## free-standing (101) slab of tetragonal (P42/nmc) ZrO2 with 6 cation layers, indexed on a 3.6 × 3.6 × 5.2 Å cell, bare, doped with 1 Sn for Zr per 45 Å² cell, dopants in the middle layers
LDA on r2SCAN+rVV10 geometries results
remark: not checked against measurements
solution energy (taking up rutile SnO2 and giving off monoclinic ZrO2): 0.359 eV per Sn
unsigned change in vacuum-level step relative to the undoped film: 0.02 eV